Ge$_{2}$SbScSe$_{5}$, 2D sheet; PBE (remark: doubtful); IP 4.8 eV
rhombohedral Fe$_{2}$BiTiO$_{6}$ (R3, #146); CHGNet 0.3.0 (machine-learned potential); B$_{0}$ 111 GPa